Simulation summary

tetragonal F5 Fe1 Rb3 in No. 123, transition: Néel by r2SCAN+U fit to orders, Monte Carlo → Néel temperature T_N from a fit to the energies of magnetic orderings 43 K
tetragonal lithium iron silicate (Li2FeSiO4) in No. 129 by r2SCAN+U → crystallographic density D_x 2.99 g/cm^3